Computed values

Compound & Symmetry & System & Functional & Remark & Result \\
\hline
Bi4Sb2Te9 & C2/m & - & PET-OMat-S+D3(BJ) (machine-learned potential) & without LO-TO splitting & highest optical phonon frequency at Γ 153 cm-1 \\
zinc-blende BiGa & - & Se substituting for Bi (Se$_\text{Bi}$), 25% Se doping & WC & doubtful & D(E) averaged from about 0.4 eV below to about 0.4 eV above E$_{F}$ 0.267 states/eV per atom \\